Si$_{2}$GeSn in P2/m by HISS+SOC => calculated energy gap 0.33 eV
MoCo$_{3}$Ni$_{4}$(100) slab in I4/mmm, 5.2 Å thin film by DFT (PBEsol) => calculated energy gap 0.00 eV
TiBi$_{4}$(101) slab in P4/mcc, 8.9 Å thin film by hybrid DFT (HSE06) => calculated energy gap 0.00 eV
HgZn$_{2}$S$_{3}$(110) slab in P2$_{1}$, 3.8 Å thin film by HISS => calculated energy gap 3.71 eV